When randomly distributed substitutional Si on Ti sites in titanium disilicide (Cmcm, orthorhombic) (12.1 per 100 lattice sites, or 36% of the Ti sites) is calculated with PBEsol (remark: the lattice partly rebuilt itself on relaxing; not fully relaxed), the closest Ti···Ti contact is 3.17 angstrom, the shortest Ti–Si distance is 2.46 angstrom and the closest Si···Si contact is 2.28 angstrom.